| Formula | System | Functional | Remark | Result |
|---|---|---|---|---|
| amorphous indium zinc oxide with an atomic In:Zn ratio of 1:3 | O atom (bonded to 4 Zn; 3.29 Å from the defect) at an O vacancy (charge 0; the missing O was bonded to 1 In and 3 Zn; nearest metals Zn at 1.5 Å, Zn at 1.5 Å, In at 2.1 Å, Zn at 2.5 Å and Zn at 3.0 Å) | r2SCAN meta-GGA | such values missed their lab check; a learned potential made the glass; it may ionize in a larger cell | C_Q (e²qQ/h) of ¹⁷O -2.26 MHz; quadrupolar asymmetry parameter η<sub>Q</sub> 0.17 |
| a-InGaZnO<sub>4</sub> (cooling rate 3 K/ps) | O atom (bonded to 2 In and 1 Ga; to 2 In and 2 Ga without the defect; 3.17 Å from the defect) at an O vacancy holding one H (charge -1; as H on metal; the missing O was bonded to 1 In, 1 Ga and 2 Zn; nearest metals Zn at 1.3 Å, Ga at 1.9 Å, Zn at 1.9 Å, In at 2.6 Å and Ga at 3.2 Å) | LAK on r²SCAN geometries | such values missed their lab check; a learned potential made the glass; it may ionize in a larger cell; metals trap two of the electrons, and in HSE06 such forms are almost never as stable as charge +1 | C_Q (e²qQ/h) of ¹⁷O -3.73 MHz |
| amorphous indium zinc oxide with an atomic In:Zn ratio of 1:5 | O atom (bonded to 1 In and 3 Zn at 1.96 to 2.16 Å), defect-free, melt-quenched sample 5 | r2SCAN meta-GGA | such values missed their lab check; a learned potential made the glass | C_Q (e²qQ/h) of ¹⁷O 2.24 MHz; quadrupolar asymmetry parameter η<sub>Q</sub> 0.47 |
| amorphous In-Ga oxide (In:Ga = 2:1) | O atom (bonded to 3 In and 1 Ga; 2.91 Å from the defect) at interstitial H (charge -1; as a hydroxyl; nearest metals Ga at 2.4 Å, In at 2.6 Å, Ga at 2.8 Å, In at 3.0 Å and In at 3.1 Å) | HSE06 on r²SCAN geometries | such values missed their lab check; a learned potential made the glass; metals trap two of the electrons, and in HSE06 such forms are almost never as stable as charge +1 | C_Q (e²qQ/h) of ¹⁷O 4.06 MHz |
| amorphous In-Ga-Zn oxide (In:Ga:Zn = 1:1:2) | O atom (bonded to 2 In and 2 Zn at 1.90 to 2.29 Å), defect-free, quenched sample 8 | HSE06 on r²SCAN geometries | such values missed their lab check; a learned potential made the glass | C_Q (e²qQ/h) of ¹⁷O 2.17 MHz |
| amorphous oxide with a metal composition of In:Ga:Zn = 2:3:1 | O atom (bonded to 3 In and 1 Zn; 3.02 Å from the defect) at an O vacancy holding one H (charge +1; as H on metal; the missing O was bonded to 2 In and 2 Ga; nearest metals Ga at 1.9 Å, In at 2.3 Å, Ga at 2.5 Å, In at 2.8 Å and Ga at 3.6 Å) | LAK on r²SCAN geometries | such values missed their lab check; a learned potential made the glass | C_Q (e²qQ/h) of ¹⁷O -2.67 MHz |
| amorphous oxide with a metal composition of In:Ga:Zn = 4:1:1 | O atom (bonded to 2 Ga and 1 Zn at 1.85 to 1.98 Å), defect-free, melt-quenched sample 5 | r2SCAN meta-GGA | such values missed their lab check; a learned potential made the glass | C_Q (e²qQ/h) of ¹⁷O 5.77 MHz; quadrupolar asymmetry parameter η<sub>Q</sub> 0.05 |
| amorphous gallium zinc oxide with an atomic Ga:Zn ratio of 5:1 | O atom (bonded to 1 Ga and 2 Zn; 3.59 Å from the defect) at interstitial H (charge -1; as H on metal; nearest metals Ga at 1.5 Å, Zn at 2.2 Å, Ga at 2.7 Å, Ga at 3.0 Å and Ga at 3.3 Å) | HSE06 on r²SCAN geometries | such values missed their lab check; a learned potential made the glass; usually not the lowest form at this charge; includes a lasting rearrangement of the glass | C_Q (e²qQ/h) of ¹⁷O 5.44 MHz |
| amorphous In-Ga-Zn oxide (In:Ga:Zn = 1:4:1) | O atom (bonded to 3 Ga; 3.31 Å from the defect) at an O vacancy holding one H (charge -1; as H on metal; the missing O was bonded to 2 Ga and 1 Zn; nearest metals Ga at 1.3 Å, Ga at 1.7 Å, Zn at 2.1 Å, Ga at 3.0 Å and Ga at 3.5 Å) | LAK on r²SCAN geometries | such values missed their lab check; a learned potential made the glass; metals trap two of the electrons, and in HSE06 such forms are almost never as stable as charge +1 | C_Q (e²qQ/h) of ¹⁷O 5.58 MHz |
| amorphous oxide with a metal composition of In:Ga:Zn = 5:1:3 | O atom (bonded to 2 Ga and 1 Zn at 1.89 to 2.03 Å), defect-free, melt-quenched sample 5 | HSE06 on r²SCAN geometries | such values missed their lab check; a learned potential made the glass | C_Q (e²qQ/h) of ¹⁷O 3.49 MHz |
| amorphous In-Ga oxide (In:Ga = 1:2) | O atom (bonded to 3 In; 2.92 Å from the defect) at an O vacancy holding one H (charge +1; as H on metal; the missing O was bonded to 3 Ga; nearest metals Ga at 1.7 Å, Ga at 1.9 Å, Ga at 2.2 Å, In at 3.2 Å and Ga at 3.7 Å) | HSE06 on r²SCAN geometries | such values missed their lab check; a learned potential made the glass; includes a lasting rearrangement of the glass | C_Q (e²qQ/h) of ¹⁷O 5.72 MHz |
| amorphous oxide with a metal composition of In:Ga:Zn = 2:1:3 | O atom (bonded to 1 In, 1 Ga and 1 Zn; 3.79 Å from the defect) (the lower in coupling of 2 such) at interstitial H (charge +1; as a hydroxyl; nearest metals Zn at 2.5 Å, Zn at 2.5 Å, Zn at 2.6 Å, In at 2.7 Å and In at 3.2 Å) | r2SCAN meta-GGA | such values missed their lab check; a learned potential made the glass; includes a lasting rearrangement of the glass | C_Q (e²qQ/h) of ¹⁷O 4.80 MHz; quadrupolar asymmetry parameter η<sub>Q</sub> 0.34 |
| amorphous indium zinc oxide with an atomic In:Zn ratio of 5:1 | O atom (bonded to 3 In; 3.09 Å from the defect) at interstitial H (charge -1; as H on metal; nearest metals In at 1.9 Å, In at 1.9 Å, In at 2.3 Å, In at 3.0 Å and Zn at 3.6 Å) | r2SCAN meta-GGA | such values missed their lab check; a learned potential made the glass; usually not the lowest form at this charge | C_Q (e²qQ/h) of ¹⁷O 5.82 MHz; quadrupolar asymmetry parameter η<sub>Q</sub> 0.34 |
| amorphous gallium zinc oxide with an atomic Ga:Zn ratio of 2:1 | O atom (bonded to 2 Ga and 1 Zn at 1.83 to 2.10 Å), defect-free, melt-quenched sample 6 | r2SCAN meta-GGA | such values missed their lab check; a learned potential made the glass | C_Q (e²qQ/h) of ¹⁷O 5.01 MHz; quadrupolar asymmetry parameter η<sub>Q</sub> 0.74 |
| Ga<sub>2</sub>O<sub>3</sub> in the amorphous state | O atom (bonded to 3 Ga at 1.84 to 1.94 Å) (the highest in coupling of 3 such), defect-free, melt-quenched sample 5 | r2SCAN meta-GGA | such values missed their lab check; a learned potential made the glass | C_Q (e²qQ/h) of ¹⁷O 4.41 MHz; quadrupolar asymmetry parameter η<sub>Q</sub> 0.42 |
| amorphous oxide with a metal composition of In:Ga:Zn = 5:1:6 | O atom (bonded to 3 In and 1 Zn; 2.54 Å from the defect) at interstitial H (charge -1; as H on metal; nearest metals Zn at 1.7 Å, Zn at 1.9 Å, In at 2.3 Å, Zn at 2.5 Å and Zn at 3.1 Å) | LAK on r²SCAN geometries | such values missed their lab check; a learned potential made the glass; usually not the lowest form at this charge; includes a lasting rearrangement of the glass | C_Q (e²qQ/h) of ¹⁷O -1.68 MHz |